1. Zr2Ni3 in Fdd2: r2SCAN bulk elastic modulus 157 GPa
2. Ag2ScAlO4 in P-3m1: r2SCAN bulk elastic modulus 150 GPa
3. CaAlO(BO3) in Ccc2: r2SCAN bulk elastic modulus 94 GPa
4. La3Au2Zn9 in Immm: r2SCAN bulk elastic modulus 79 GPa
5. VRhB3 in Cmcm: r2SCAN bulk elastic modulus 302 GPa
6. CaMg3Ga2 in Immm: r2SCAN bulk elastic modulus 45 GPa
7. Mn2Co2IrPdAl2 in P-4m2: r2SCAN bulk elastic modulus 180 GPa
8. DyP5 in P21/m: r2SCAN bulk elastic modulus 71 GPa